1. tetragonal Mg3Au2Sn (001) surface [P4/mmm], top layer a half-occupied layer of Sn, then Mg: r2SCAN meta-GGA isotropic surface stress f (tensile positive) 0.2 N/m
2. GaAlN2 [P3m1], N vacancy, site 1b at 1/3 2/3 0.87: DD-RSH-CAM (+3/+2) defect level above the top of the valence band 0.93 eV, (+3/+2) defect level below the bottom of the conduction band 3.94 eV, (+2/+1) defect level above the top of the valence band 0.94 eV, (+2/+1) defect level below the bottom of the conduction band 3.94 eV, (+1/0) defect level above the top of the valence band 4.17 eV, donor ionization energy (+1/0) 0.71 eV
3. tetragonal SrCu2SiS4 (100) surface [I-42m], top layer 2 S, then SrCu2Si: r2SCAN meta-GGA isotropic surface stress f (tensile positive) 1.8 N/m
4. tetragonal Sr4Sn3O10 (001) surface [I4/mmm], top layer O, then Sr, from the bulk band edges: r2SCAN meta-GGA ionization potential 4.74 eV
5. monoclinic Ag2SiSe3 [P21/c], As_Se, site 4e at 0.34 0.18 0.02, in the growth that favours it most: r2SCAN with HSE06 band edges defect formation energy of the +1 charge state for E_F at the valence band edge 1.44 eV, defect formation energy of the 0 charge state for E_F at the valence band edge 0.86 eV, defect formation energy of the -1 charge state for E_F at the valence band edge 1.58 eV
6. mohite (dicopper tin trisulfide), (010) surface, top layer S, then 2 Cu: r2SCAN meta-GGA electron work function 5.57 eV
7. triclinic La2Si2O7 (lanthanum disilicate) [P1], Al_Si, site 1a at 0.58 0.44 0.36, in the growth that favours it most: r2SCAN with HSE06 band edges defect formation energy of the +2 charge state for E_F at the valence band edge 0.47 eV, defect formation energy of the 0 charge state for E_F at the valence band edge 1.50 eV, defect formation energy of the -1 charge state for E_F at the valence band edge 2.82 eV
8. rhombohedral CdPdF6 [R-3], Pd_Cd: r2SCAN with HSE06 band edges (remark: further charges may be stable) number of unpaired spins in charge state +2 0.00, number of unpaired spins in charge state +1 1, number of unpaired spins in charge state 0 2
9. triclinic Hf13S24 (001) surface [P-1], top layer S (out of 4 S), then a half-occupied layer of Hf, 3 S (out of 4 S), 2 Hf, 4 S, 2 Hf, 4 S and 3 Hf: r2SCAN meta-GGA isotropic surface stress f (tensile positive) 0.2 N/m
10. nowackiite (Zn$_{3}$Cu$_{6}$As$_{4}$S$_{12}$), substitutional praseodymium on the copper site, 9b site (0.05, 0.17, 0.68): r2SCAN with HSE06 band edges (remark: further charges may be stable) ZPL of the conduction-band-to-defect transition (initial charge state +2) 1.31 eV, E_rel (e⁻ capture at q = +2) 0.70 eV, ⟨ħω⟩ (e⁻ capture, initial q = +2) 15 meV, classical barrier for nonradiative electron capture in the +2 charge state 0.13 eV, luminescence peak if a centre of charge +2 captures an electron radiatively 0.60 eV, emission linewidth at 300 K for electron capture by the +2 charge state 0.45 eV
11. Na2Ta4O11 [R-3c], Ta on Na's site, in the growth that favours it most: r2SCAN with HSE06 band edges (remark: further charges may be stable) E_form (E_F at midgap) -3.15 eV
12. CuCdAlTe3 [Cm], F on Te's site, site 2a at 0.83 0 0.61, in the growth that favours it most: r2SCAN+rVV10 with HSE06 band edges E_form (E_F at midgap) 2.42 eV